Computed values

LDA predicts that AsSI (space group No. 11) has a computed lowest direct bandgap of 1.548 eV.